Computed values

revTPSS gives MnFe2 (space group P-3m1) (+1.5% biaxial strain in the (0001) plane) a density of states within about 0.2 eV of the Fermi level of 1.075 states/eV per atom, a mean Fermi velocity of 3.048 10⁵ m/s, a spin polarisation near the Fermi level of 51.87 % and a largest spin moment on one atom of 2.133 μB.